With GGA-PBEsol, we obtain for Ba2BO3Br (P321) a mean electronic relative permittivity of 3.029, a long-wavelength refractive index (mean over directions) of 1.740 and a birefringence (extraordinary less ordinary index) of -0.026.
Calculations on Y4LaSi2O12 (C2/m) with GGA-PBEsol yield a density of states within about 0.4 eV of the Fermi level of 0.576 states/eV per atom, a shear modulus (Hill average) of 73.47 GPa, a Young's modulus (Hill average) of 192.3 GPa, a highest zone-centre vibration of the computed cell of 713.0 cm⁻¹, a Poisson's ratio (Hill average) of 0.308 and a longitudinal speed of sound in a polycrystal of 7.118 km/s.
Calculations on InGa4P3As2 (Imm2) with r2SCAN+D4 yield an energy of formation of -0.45 eV/atom.
Calculations on Ba2LaSbO6 (Fm-3m) with r²SCAN yield a density of 6.440 g/cm³, a mean distance to the nearest neighbour of 2.241 Å, a lattice constant a of 8.667 Å and a mean distance from the La site to its 6 nearest neighbours of 2.344 Å.
With SCAN, we obtain for sodium strontium lead bromide (Na2SrPbBr6) (R3) (remark: doubtful: it includes the strain energy of another functional's geometry) an energy of formation of -1.83 eV/atom.
Calculations on Pb3SnS4 (C2/m) (+1.5% biaxial strain in the (001) plane) with HSE03 yield a calculated smallest direct gap of 0.468 eV.
With PET-OMAD-S (machine-learned potential), we obtain for Sn2Pb3SeTe4 (R3m) a lowest optical phonon at the zone centre (negative if imaginary) of 33.40 cm⁻¹.
Calculations on B3NP2 (Imm2) with M11-L yield a hole mass (harmonic mean over directions) of 0.294 m_e.
With GGA-PBEsol, we obtain for indium gallium aluminum phosphide (In2GaAl2P5) (I-4m2) a hole mass (harmonic mean over directions) of 0.243 m_e, a shear modulus (Hill average) of 40.33 GPa, a Young's modulus (Hill average) of 103.2 GPa, an elastic constant C11 of 140.3 GPa and an elastic constant C12 of 34.17 GPa.
Calculations on the Nb-Mn-Sn compound Nb2Mn3Sn (R-3m) with r²SCAN (remark: without LO-TO splitting) yield a top optical phonon of 376 cm-1.
Calculations on tungsten gallium carbide (W2GaC) (R3m) with GGA-PBEsol (remark: without LO-TO splitting) yield a top optical phonon of 689 cm-1.
With r²SCAN, we obtain for TiNbWAl (P4mm) a phonon-limited resistivity at 300 K of 56.1 μΩ cm.
Calculations on stannite HgCu2GeS4 (I-42m) (under biaxial strain of +0.5% in the (110) plane) with r²SCAN yield an energy relative to the unstrained cell of 0.418 meV/atom and a mean in-plane stress, positive in tension of 0.670 GPa.
With LAK, we obtain for HgMn3S2Te2 (P3m1) (remark: not the ground state) a net moment of 1.88 μB/atom.
Calculations on hafnium niobium molybdenum carbide (Hf4NbMoC6) (C2/m) with MACE-MPA-0 (machine-learned potential) (remark: doubtful: the cell and its end members may not have kept one structure) yield an energy of mixing from Hf2NbC3 and Hf2MoC3 in the P-3m1 structure of -5.573 meV/atom.
With HSE, we obtain for Zn3TeS2 (I2_12_12_1) a volume of 20.5 Å³/atom.
With PET-MAD-S 1.6+D3(BJ) (machine-learned potential), we obtain for tellurium trioxide (TeO3) (R-3c) (under biaxial strain of -2% in the (0001) plane) an energy relative to the unstrained cell of 5.222 meV/atom and a mean in-plane stress, positive in tension of -3.858 GPa.
With HSE, we obtain for diplatinum silicide (Pt2Si) (Fm-3m) (remark: doubtful: it includes the strain energy of another functional's geometry) an energy of formation of -0.85 eV/atom. As measured, Pt2Si (I4/mmm) has a formation enthalpy of -213.4 kJ/mol.
With r²SCAN, we obtain for the Fe-In compound FeIn3 (P4_2/mnm) (in the unit cell of RuIn3) (remark: without LO-TO splitting) a top optical phonon of 231 cm-1.
Calculations on titanium tin platinum selenide (TiSnPtSe6) (P312) (at 6 gigapascals) with r2SCAN+rVV10+SOC yield a volume of 21.2 Å³/atom.
With HSE, we obtain for lead magnesium selenide (Pb4MgSe5) (R-3m) a mean electron mass of 0.23 m_e.
With HSE03, we obtain for potassium zinc fluoride (K3ZnF6) (P-1) (under biaxial strain of -3% in the (001) plane) an energy relative to the unstrained cell of 3.889 meV/atom and a mean in-plane stress, positive in tension of -1.266 GPa.
With GGA-PBEsol, we obtain for RbRhTe2 (R-3m) (remark: without LO-TO splitting) a top optical phonon of 198 cm-1.
Calculations on sodium lanthanum vanadium oxide (NaLaVO4) (P4/nmm) (-2.25% uniaxial deformation along [001]) with r²SCAN (remark: not the ground state) yield a net moment of 0.14 μB/atom.